DFT results

monoclinic La$_6$Sb$_3$Se$_2$S (C2/m, No. 12), +3% uniaxial deformation along [010]
functional: DFT-r2SCAN
longest La bond length in the first coordination shell: 3.260 Å
average lateral strain: -0.296 %

monoclinic La$_2$Ag$_2$O$_5$ (C2/m, No. 12), -4.5% equibiaxial strain in (100)
functional: DFT-r2SCAN
longest La bond length in the first coordination shell: 2.735 Å
lattice strain Δd/d$_0$ of the (100) planes: 4.339 %

monoclinic KLa$_2$NbO$_6$ (C2/m, No. 12), +1.5% equibiaxial strain in (010)
functional: DFT-HSE06
longest La bond length in the first coordination shell: 2.704 Å
lattice strain Δd/d$_0$ of the (010) planes: -0.671 %